Task: estimate the r2SCAN+rVV10 result for the reaction Zn* + 2 HCl(g) + NMe3(g) → Zn vacancy holding 2 H + ZnCl2(NMe3)(g) at a top Zn atom (originally bonded to 3 O) on bare (10-10) face of hexagonal wurtzite ZnO (1.34 nm² supercell) (remark: not checked against measurements).
Answer: ΔE_overall per atom removed -2.28 eV

Task: estimate the r2SCAN+rVV10 result for the reaction Co* + 2 Cl* + DME(g) → Co vacancy + CoCl2(DME)(g) (DME = 1,2-dimethoxyethane) at a top Co atom (originally bonded to 5 Cl) on CoCl2(10-14) (1.49 nm² cell) (remark: not checked against measurements).
Answer: ΔE_overall per atom removed 1.33 eV

Task: estimate the rev-vdW-DF2//r2SCAN+rVV10 result for the reaction Zr* + 4 F* + 4 Al(CH3)3(g) → Zr vacancy + Zr(CH3)4(g) + 4 AlF(CH3)2(g) at a top Zr atom (originally bonded to 6 F) on ZrF4(100) in the β phase (1.54 nm² supercell) (remark: r2SCAN+rVV10 missed its lab check on which materials etch).
Answer: ΔE_overall per atom removed 3.97 eV

Q: What does HSE06-D3(BJ)//r2SCAN+rVV10 give for the reaction Li* + F* + H2(g) → Li vacancy + LiH(g) + HF(g) at a top Li atom (originally bonded to 5 F) on LiF(100) (1.18 nm² cell) (remark: r2SCAN+rVV10 missed its lab check on which materials etch)?
A: The ΔE_overall per atom removed is 6.24 eV.

Task: estimate the r2SCAN+rVV10 result for the reaction Ga* + 3 F* + Si(CH3)3(OCH3)(g) → Ga vacancy + GaF2(OCH3)(g) + SiF(CH3)3(g) at a top Ga atom (originally bonded to 3 F and 2 O) on fluorinated β-Ga2O3(010) with 11.6×10¹⁴ F/cm² (1.37 nm² supercell) (remark: this method missed its lab check on which materials etch; the surface is metastable, as it has a lower form).
Answer: ΔE_overall per atom removed 4.63 eV

Q: What does RPBE//r2SCAN+rVV10 give for the reaction Al* + 3 F* + 2 HI(g) → AlFI2(g) + 2 HF(g) at the added Al atom (originally bonded to 5 F) on α-AlF3(01-12) with one added AlF3 unit (1.92 nm² cell) (remark: r2SCAN+rVV10 missed its lab check on which materials etch)?
A: The ΔE_overall per atom removed is 2.37 eV.

Q: What does r2SCAN+rVV10 give for the reaction Al* + 3 F* + 3 H2(g) → Al vacancy + AlH3(g) + 3 HF(g) at a top Al atom (originally bonded to 3 F and 3 O) on fluorinated α-Al2O3(0001) with 10.2 F/nm² (1.37 nm² cell of a rebuilt version of the surface) (remark: this method missed its lab check on which materials etch; the starting site has a lower form; the surface has many rebuilt forms, and lower ones may exist)?
A: The ΔE_overall per atom removed is 10.07 eV.

Task: estimate the HSE06-D3(BJ)//r2SCAN+rVV10 result for the reaction Hf* + 4 F* + 2 HNMe2(g) → Hf vacancy + HfF2(NMe2)2(g) + 2 HF(g) at a top Hf atom (originally bonded to 6 F) on amorphous HfF4 (1.39 nm² cell) (remark: r2SCAN+rVV10 missed its lab check on which materials etch; one site of one small amorphous model).
Answer: ΔE_overall per atom removed 4.86 eV

Task: estimate the rev-vdW-DF2//r2SCAN+rVV10 result for the reaction Zn* + 2 Cl* + 2 PMe3(g) → Zn vacancy + ZnCl2(PMe3)2(g) at a top Zn atom (originally bonded to 4 Cl) on ZnCl2(100) (δ polymorph) (1.82 nm² supercell) (remark: not checked against measurements).
Answer: ΔE_overall per atom removed 0.32 eV

Task: estimate the RPBE//r2SCAN+rVV10 result for the reaction Zr* + 4 F* + HI(g) → Zr vacancy + ZrF3I(g) + HF(g) at a top Zr atom (originally bonded to 6 F) on ZrF4(-111) in the β phase (1.80 nm² supercell) (remark: r2SCAN+rVV10 missed its lab check on which materials etch).
Answer: ΔE_overall per atom removed 0.88 eV

Q: What does rev-vdW-DF2//r2SCAN+rVV10 give for the reaction In* + 3 F* + HI(g) → In vacancy + InF2I(g) + HF(g) at a top In atom (originally bonded to 3 O and 3 F) on surface-fluorinated bixbyite In2O3(111) (F coverage: 3.4 atoms/nm²) (1.78 nm² supercell) (remark: r2SCAN+rVV10 missed its lab check on which materials etch)?
A: The ΔE_overall per atom removed is 4.52 eV.

Q: What does r2SCAN+rVV10 give for the reaction Hf* + 4 Cl* + CH3SH(g) → Hf vacancy + HfCl3(SCH3)(g) + HCl(g) at a top Hf atom (originally bonded to 4 O and 3 Cl) on chlorinated monoclinic HfO2(-111), with 9.2 Cl per nm² (1.31 nm² cell) (remark: this method missed its lab check on which materials etch; includes the strain of a crowded layer; may include a rearrangement of the surface)?
A: The ΔE_overall per atom removed is 2.18 eV.

Task: estimate the rev-vdW-DF2//r2SCAN+rVV10 result for the reaction Zr* + 4 F* + 4 Sn(acac)2(g) → Zr vacancy + Zr(acac)4(g) + 4 SnF(acac)(g) at a top Zr atom (originally bonded to already come out onto the surface, 6.4 Å from its site, and has 6 F) on fluorinated monoclinic ZrO2(-111), with 18.0 F per nm² (in a rebuilt form of the surface, 1.33 nm² cell) (remark: r2SCAN+rVV10 missed its lab check on which materials etch; the surface has many rebuilt forms, and lower ones may exist; the surface is metastable, as it has a lower form).
Answer: ΔE_overall per atom removed 1.40 eV

Q: What does rev-vdW-DF2//r2SCAN+rVV10 give for the etch reaction TiO2(s) + 4 Hacac(g) → Ti(acac)4(g) + 2 H2O(g) of bulk TiO2 (I41/amd) (remark: only r2SCAN+rVV10 has a lab check's verdict)?
A: The ΔE_overall per atom removed is 0.80 eV.

Q: What does RPBE//r2SCAN+rVV10 give for the reaction Zn* + 2 F* + SiCl4(g) → Zn vacancy + ZnFCl(g) + SiFCl3(g) at a top Zn atom (originally bonded to 5 F) on ZnF2 (110) surface (1.65 nm² supercell) (remark: r2SCAN+rVV10 missed its lab check on which materials etch)?
A: The ΔE_overall per atom removed is 0.74 eV.

Task: estimate the rev-vdW-DF2//r2SCAN+rVV10 result for the etch reaction LaF3(s) + 2 HNMe2(g) → LaF(NMe2)2(g) + 2 HF(g) of bulk LaF3 crystal (P-3c1) (remark: only r2SCAN+rVV10 has a lab check's verdict).
Answer: ΔE_overall per atom removed 6.88 eV

Task: estimate the rev-vdW-DF2//r2SCAN+rVV10 result for the reaction Sc* + 3 F* + 2 PMe3(g) → Sc vacancy + ScF3(PMe3)2(g) at a top Sc atom (originally bonded to 5 F) on 5-coordinated surface site of ScF3 (100) (1.62 nm² supercell) (remark: not checked against measurements; the vacancy's form may be peculiar to r2SCAN+rVV10).
Answer: ΔE_overall per atom removed 3.02 eV

Q: What does RPBE//r2SCAN+rVV10 give for the reaction Mg* + 2 Cl* + 2 HBr(g) → Mg vacancy + MgBr2(g) + 2 HCl(g) at a top Mg atom (originally bonded to 5 Cl) on MgCl2 (10-14) surface (1.56 nm² supercell) (remark: r2SCAN+rVV10 missed its lab check on which materials etch)?
A: The ΔE_overall per atom removed is 1.81 eV.

Q: What does rev-vdW-DF2//r2SCAN+rVV10 give for the reaction Ni* + 2 Cl* + 2 Hhfac(g) → Ni vacancy + Ni(hfac)2(g) + 2 HCl(g) at a top Ni atom (originally bonded to 5 Cl) on NiCl2 (10-14) surface (1.44 nm² supercell) (remark: r2SCAN+rVV10 missed its lab check on which materials etch; a structure isn't fully relaxed; another spin state is close in energy)?
A: The ΔE_overall per atom removed is 1.68 eV.

Q: What does rev-vdW-DF2//r2SCAN+rVV10 give for the etch reaction CuCl2(s) + HCOOH(g) → CuCl(HCOO)(g) + HCl(g) of bulk CuCl2 (C2/m) (remark: only r2SCAN+rVV10 has a lab check's verdict)?
A: The ΔE_overall per atom removed is 1.77 eV.

Q: What does HSE06-D3(BJ)//r2SCAN+rVV10 give for the reaction Mg* + 2 F* + DME(g) → Mg vacancy + MgF2(DME)(g) (DME = 1,2-dimethoxyethane) at a top Mg atom (originally bonded to 5 F) on MgF2 (110) surface (1.58 nm² supercell) (remark: not checked against measurements)?
A: The ΔE_overall per atom removed is 4.26 eV.

Q: What does rev-vdW-DF2//r2SCAN+rVV10 give for the etch reaction LaCl3(s) + 3 Hacac(g) → La(acac)3(g) + 3 HCl(g) of bulk LaCl3 (P63/m) (remark: only r2SCAN+rVV10 has a lab check's verdict)?
A: The ΔE_overall per atom removed is 2.40 eV.

Task: estimate the r2SCAN+rVV10 result for the etch reaction MgO(s) + 2 CH3COOH(g) → Mg(CH3COO)2(g) + H2O(g) of bulk MgO crystal (Fm-3m).
Answer: ΔE_overall per atom removed 1.00 eV

Q: What does ωB97M-V//r2SCAN+rVV10 give for the etch reaction YF3(s) + 3 HCl(g) → YCl3(g) + 3 HF(g) of bulk YF3 crystal (Pnma) (remark: only r2SCAN+rVV10 has a lab check's verdict)?
A: The ΔE_overall per atom removed is 4.93 eV.